Relaxed structures from a DFT study of Ru(C2H5)Cp(CO)2 adsorbed on Ru(0001) precovered with 10.1 O per nm²

They can include metastable forms and reference structures, such as a clean host or a free molecule. Learned potentials proposed many of the starting structures, and made any amorphous part.

A slab (C9H10O18Ru101), relaxed in rev-vdW-DF2 with the first 50 atoms held:
138
Lattice="13.5531 0 0 -6.7765 11.7373 0 0 0 27.5" pbc="T T F"
Ru 0 1.565 6
Ru 2.711 1.565 6
Ru 5.421 1.565 6
Ru 8.132 1.565 6
Ru 10.842 1.565 6
Ru -1.355 3.912 6
Ru 1.355 3.912 6
Ru 4.066 3.912 6
Ru 6.777 3.912 6
Ru 9.487 3.912 6
Ru -2.711 6.26 6
Ru 0 6.26 6
Ru 2.711 6.26 6
Ru 5.421 6.26 6
Ru 8.132 6.26 6
Ru -4.066 8.607 6
Ru -1.355 8.607 6
Ru 1.355 8.607 6
Ru 4.066 8.607 6
Ru 6.776 8.607 6
Ru -5.421 10.955 6
Ru -2.711 10.955 6
Ru 0 10.955 6
Ru 2.711 10.955 6
Ru 5.421 10.955 6
Ru 1.355 0.782 8.138
Ru 4.066 0.782 8.138
Ru 6.777 0.782 8.138
Ru 9.487 0.782 8.138
Ru 12.198 0.782 8.138
Ru 0 3.13 8.138
Ru 2.711 3.13 8.138
Ru 5.421 3.13 8.138
Ru 8.132 3.13 8.138
Ru 10.843 3.13 8.138
Ru -1.355 5.477 8.138
Ru 1.355 5.477 8.138
Ru 4.066 5.477 8.138
Ru 6.777 5.477 8.138
Ru 9.487 5.477 8.138
Ru -2.711 7.825 8.138
Ru 0 7.825 8.138
Ru 2.711 7.825 8.138
Ru 5.421 7.825 8.138
Ru 8.132 7.825 8.138
Ru -4.066 10.172 8.138
Ru -1.355 10.172 8.138
Ru 1.355 10.172 8.138
Ru 4.066 10.172 8.138
Ru 6.777 10.172 8.138
Ru 2.725 1.575 10.237
Ru 1.371 3.925 10.244
Ru 9.475 3.916 10.232
Ru 0.008 1.556 10.288
Ru 5.434 1.562 10.269
Ru 8.106 1.592 10.289
Ru 10.855 1.57 10.259
Ru -1.352 3.916 10.284
Ru 4.063 3.904 10.303
Ru 6.796 3.9 10.26
Ru 5.43 6.244 10.256
Ru -2.721 6.263 10.257
Ru 0.021 6.253 10.275
Ru 2.702 6.258 10.278
Ru 8.139 6.252 10.296
Ru -4.056 8.603 10.25
Ru -1.354 8.608 10.283
Ru 1.361 8.602 10.275
Ru 4.067 8.604 10.277
Ru 6.779 8.619 10.284
Ru -5.442 10.935 10.269
Ru 2.716 10.932 10.294
Ru 5.428 10.928 10.26
Ru -2.706 10.951 10.304
Ru 0 10.975 10.264
Ru 9.483 0.744 12.319
Ru 1.381 0.755 12.4
Ru 4.077 0.777 12.351
Ru 12.179 0.876 12.424
Ru -0.095 3.065 12.445
Ru 2.695 3.116 12.391
Ru 10.941 3.071 12.387
Ru 4.093 5.435 12.41
Ru -1.347 5.481 12.41
Ru 6.776 5.46 12.363
Ru 9.476 5.472 12.395
Ru 8.141 7.791 12.441
Ru -4.044 10.174 12.446
Ru -1.397 10.212 12.422
Ru 1.403 10.154 12.418
Ru 4.035 10.211 12.427
Ru 6.766 0.837 12.493
Ru 5.426 3.113 12.487
Ru 8.093 3.146 12.484
Ru 1.347 5.43 12.498
Ru -2.739 7.832 12.479
Ru 0.012 7.819 12.52
Ru 2.719 7.834 12.503
Ru 5.447 7.803 12.489
Ru 6.768 10.201 12.514
O 2.773 1.534 13.626
O 9.576 3.88 13.582
O 0.008 10.966 13.618
O 1.308 3.804 13.654
O 5.497 6.14 13.688
O -2.745 6.203 13.665
O -0.031 6.189 13.712
O 2.768 6.181 13.677
O -4.089 8.609 13.694
O 6.813 8.556 13.691
O -1.395 8.674 13.676
O 1.389 8.66 13.723
O 4.075 8.669 13.682
O -5.383 11.008 13.693
O 5.334 11.078 13.667
O 12.173 2.339 13.826
C 8.069 1.555 14.02
O 9.086 0.938 14.416
C 4.86 3.307 14.41
H 5.179 0.617 14.792
Ru 6.81 2.77 14.966
O 3.974 3.597 15.133
H 8.201 5.506 15.126
C 5.614 1.034 15.71
C 7.828 4.705 15.76
H 9.576 3.295 15.867
H 0.519 11.401 16.035
C 8.559 3.539 16.162
H 5.734 5.352 16.184
H 4.79 1.48 16.279
C 6.535 4.634 16.341
H -1.063 10.801 16.535
C -0.431 11.706 16.495
C 7.718 2.747 16.992
C 6.45 3.42 17.084
H 6.535 0.269 17.537
H 8 1.818 17.474
H 5.579 3.078 17.635
